Computed values

YTaO4 in Cmmm by SevenNet-l3i5 (machine-learned potential) => lowest optical phonon at the zone centre (negative if imaginary) -133.3 cm⁻¹